DFT results

Crystal  Case  Theory  Remark  Result
OH-terminated a-SiO₂, 4.1 OH/nm²  etch step (*O)SiF3 + HCl(g) → *OH + SiClF3(g) (HCl breaking the last Si-O back bond; once the site has reacted with 2 HF), initial bond lengths at one Si site: Si–F 1.56, 1.57, 1.57 Å, Si–O 1.60 Å, cell area 1.45 nm²  transition-state theory on HSE06-D3(BJ)//r2SCAN+rVV10  r2SCAN+rVV10 missed its lab check on barriers; one patch of a glass that a learned potential made; one site of one small amorphous model; the surface is metastable, as it has a lower form  common logarithm of the reaction frequency per free site in s⁻¹ at 25 °C, gas supplied at 1 Torr -14.6; common logarithm of the reaction frequency per free site in s⁻¹ at 250 °C, gas supplied at 1 Torr -7.5; common logarithm of the reaction frequency per free site in s⁻¹ at 600 °C, gas supplied at 1 Torr -3.6; log10 of the kinetic constant in s⁻¹ for the adsorbed molecule passing over the barrier at 25 °C -11.0; log10 of the kinetic constant in s⁻¹ for the adsorbed molecule passing over the barrier at 250 °C -1.3; log10 of the kinetic constant in s⁻¹ for the adsorbed molecule passing over the barrier at 600 °C 3.8
Si(111), with one Cl on each top Si atom  etch step Cl2(g) → Cl (held as an anion, near the surface but with no covalent bond to it) + Cl (on its neighbour Si and the site's own Si), with the surface's Si-Si (the named bond) parted (the first reaction of Cl2 near the Si-Si back bond of (*Si)2SiCl2; once the site has reacted with 1 Cl2), 1.15 nm² cell  transition-state theory on r2SCAN+rVV10  this method missed its lab check on barriers; an adsorbed atom starts beneath the surface; another bond may react more easily; includes the strain of a crowded layer  common logarithm of the reaction frequency per free site in s⁻¹ at 25 °C, gas supplied at 1 Torr -15.8; common logarithm of the reaction frequency per free site in s⁻¹ at 250 °C, gas supplied at 1 Torr -7.9; common logarithm of the reaction frequency per free site in s⁻¹ at 600 °C, gas supplied at 1 Torr -3.5; log10 of the kinetic constant in s⁻¹ for the adsorbed molecule passing over the barrier at 25 °C -9.2; log10 of the kinetic constant in s⁻¹ for the adsorbed molecule passing over the barrier at 250 °C -0.2